First-principles data

## Ir in Fm-3m, step along [1-12] on the (110) surface, unreconstructed, one layer high, from the vicinal (11 9 -1) surface with terraces 11.1 Å wide
PBEsol results
lowering of the step energy by relaxation (per period): 108 meV
number of missing neighbours per period (within 3.25 Å, beyond the terraces'): 1
step period: 4.70 Å
step height: 1.36 Å